crystal & space group & case & functional & distance from Au to its nearest atom (in the bulk, charge +1) [Å] & Löwdin charge of Au (in the bulk, charge +1) [e] \\
\hline
silicon & Fd-3m & Au interstitial at the interstitial-type Frank partial dislocation, Burgers vector 1/3⟨111⟩, line along ⟨110⟩, fault plane (111), core structure: 5/7 ring, with every atom fourfold, one defect per 15.4 Å of line & r2SCAN & 2.45 & 0.77 \\